Simulation summary

Q: What does DFT-LDA give for ordered In0.2Ga0.2Al0.6Sb (space group Cm) (+1.6% biaxial strain in the (001) plane)?
A: The computed electronic band gap is 0.35 eV.